At the HSE06 on r2SCAN geometries level, an O atom (bonded to 2 In, 1 Ga and 1 Zn; 3.59 Å from the defect) at an O vacancy (charge 0; the missing O was bonded to 3 In; nearest metals In at 1.9 Å, In at 2.0 Å, In at 2.1 Å, Zn at 2.9 Å and Ga at 3.4 Å) in a-InGaZnO4 cooled at a rate of 3 × 10¹² K/s (remark: such values missed their lab check; a learned potential made the glass) shows a C_Q(¹⁷O) of -2.40 MHz.